First-principles data

* InSc5N6 [P-3m1]: MACE-MPA-0 (machine-learned potential) formation energy per atom -1.58 eV/atom
* Ti3P-type SiTa3: r2SCAN formation energy per atom -0.48 eV/atom; vs experiment: formation enthalpy = -37 kcal/mol (298 K)
* ordered GaSe0.875S0.125 [Cm]: r²SCAN+D4 (remark: doubtful: it includes the strain energy of another functional's geometry) formation energy per atom -0.69 eV/atom
* F2N2PbSi [Cmmm]: r²SCAN+D3(BJ) (remark: doubtful: it includes the strain energy of another functional's geometry) formation energy per atom -0.91 eV/atom
* Ge2NiO7Pb2 [P21212]: PBE+U formation energy per atom -1.78 eV/atom
* Y2CoAg [P4/mmm]: PET-OMat-S (machine-learned potential) formation energy per atom -0.26 eV/atom
* Bi2Co4LiP [P4/mmm]: WC (remark: doubtful) formation energy per atom 0.02 eV/atom
* HfWSi [F-43m]: r2SCAN formation energy per atom 0.64 eV/atom
* BiCa2O6Ta [P4/mmm]: LAK (remark: doubtful: it includes the strain energy of another functional's geometry) formation energy per atom -2.37 eV/atom
* Si8Ta3Zr [Cm]: PBE (remark: doubtful: it includes the strain energy of another functional's geometry) formation energy per atom -0.36 eV/atom
* AsFe2IZr2 [R3m]: PBEsol (remark: doubtful: it includes the strain energy of another functional's geometry) formation energy per atom -0.46 eV/atom
* AlNaOSe [Pmm2]: PBE+D3(BJ) formation energy per atom -1.25 eV/atom
* CaVS3 [P4mm], spins ferromagnetic: SCAN (remark: doubtful: it includes the strain energy of another functional's geometry) formation energy per atom -1.34 eV/atom
* Ge2Ni3PdSi2 [Pm]: PET-OMat-S (machine-learned potential) formation energy per atom -0.37 eV/atom
* Sb4Sn3 [P63/m]: PET-OMat-S (machine-learned potential) formation energy per atom 0.18 eV/atom
* DyGd2Ni7C2 [P63/mmc]: PBE+U formation energy per atom -0.23 eV/atom